DFT results

We ran r2SCAN on r2SCAN+rVV10 geometries on intact adsorbed iPrOH on Ir(111) with one fcc-bound O atom per four top-layer Ir atoms (2×2 periodicity) (surface coverage 0.98 nm⁻²) and found that its work function with the adsorbate is 4.65 eV. We ran r2SCAN on r2SCAN+rVV10 geometries on intact adsorbed MgCp2 on bare Ru(0001) slab (surface coverage 0.99 nm⁻²) (remark: partly dissociated, with a bond stretched by over 18%) and found that its work function with the adsorbate is 3.46 eV. When the adsorbed product of the step MoCl5 → MoCl4* + Cl* on bare TiN(100) (coverage 0.86 per nm²) is calculated with r2SCAN on r2SCAN+rVV10 geometries (remark: the product may have lower forms), the work function with the adsorbate is 4.47 eV. We ran r2SCAN on r2SCAN+rVV10 geometries on reacted SiCl4 (split into Cl3Si (on Al and Ni) and Cl (on Al and Ni)) on clean NiAl(110) (surface coverage 1.08 nm⁻²) (remark: other products may be lower) and found that its work function with the adsorbate is 5.07 eV. When reacted SiCl4 (split into Cl3Si (on O) and Cl (on Mo)) on O-covered Mo(110) (0.50 ML, threefold sites, 2×1) (surface coverage 0.89 nm⁻²) is calculated with r2SCAN on r2SCAN+rVV10 geometries (remark: other products may be lower), the work function with the adsorbate is 4.91 eV. We ran r2SCAN on r2SCAN+rVV10 geometries on intact adsorbed pyrrole on bare C54-TiSi2(001) (coverage 0.64 per nm²) (remark: the thin slab distorts; the surface is metastable, as it has a lower form) and found that its work function with the adsorbate is 3.43 eV. When intact adsorbed GeH2 on bare Cu(111) (coverage 1.14 per nm²) is calculated with r2SCAN on r2SCAN+rVV10 geometries (remark: at best metastable, as a reacted form is lower), the work function with the adsorbate is 4.81 eV. When reacted WOCl4 (split into Cl3OW (on Al and Ru) and Cl (on Al and Ru)) on clean RuAl(110) (surface coverage 1.00 nm⁻²) is calculated with r2SCAN on r2SCAN+rVV10 geometries (remark: other products may be lower), the work function with the adsorbate is 5.07 eV. When reacted thiophene (rearranged) on bare Co(0001) slab (surface coverage 1.19 nm⁻²) is calculated with r2SCAN on r2SCAN+rVV10 geometries (remark: other products may be lower), the work function with the adsorbate is 4.12 eV. When intact adsorbed GeH4 on bare, unpassivated NiSi(010) (space group No. 62, Pnma setting, b shortest) (surface coverage 0.89 nm⁻²) is calculated with r2SCAN on r2SCAN+rVV10 geometries (remark: the thin slab distorts; the surface is metastable, as it has a lower form; partly dissociated, with a bond stretched by over 18%; at best metastable, as a reacted form is lower), the work function with the adsorbate is 4.51 eV.